At the r²SCAN level, hexagonal Tb₃Pt₂Cd₃ (P-62m) shows a bulk modulus B0 of 83 GPa. At the r²SCAN+rVV10 level, orthorhombic ScSbTe₃ (Pnma) shows a bulk modulus B0 of 28 GPa. At the r²SCAN level, trigonal Fe₇Co₂ (P-3m1) shows a mean atomic volume of 11 Å³/atom. According to r²SCAN, monoclinic Ti₅NbC₆ (10-1) (C2/m) has an electron work function of 4.2 eV. According to r²SCAN, orthorhombic Ti₅Rh (130) (Cmcm) has an electron work function of 3.8 eV. According to HSE06, rhombohedral La₄MgMo₂O₁₂ (R-3) has a mean atomic volume of 12 Å³/atom. According to evGW0 from r²SCAN, NaAlO2 (Pna21) has a minimum direct band gap (evGW0) of 7.83 eV. At the G0W0 from r²SCAN, before the exciton level, tetragonal AgBSe₂ (I-42d) shows a theoretical fundamental gap from G0W0 without electron–hole interaction of 2.74 eV. According to HSE06, orthorhombic YMoO₃ (Pnma) has a heat of formation of -2.7 eV per atom. At the r²SCAN level, orthorhombic MnAlGe (113) (Fdd2) shows a γ_surf of 1.1 J/m². According to r²SCAN+U, orthorhombic CuB₄O₇ (Cmcm) has a theoretical energy band gap of 2.5 eV. According to r²SCAN+rVV10, orthorhombic Tl₄SI₂ (101) (Pbam) has a γ_surf of 0.2 J/m².